Computed values

Task: estimate the PBE result for the (11-20) surface of CoCuSn (P63/mmc) (8.5 Å film) (remark: doubtful: it includes the strain energy of another functional's geometry).
Answer: surface energy 0.9 J m-2